Task: estimate the PET-OMat-S+D3(BJ) (machine-learned potential) result for GaO in Immm.
Answer: volume 13.7 Å³ per atom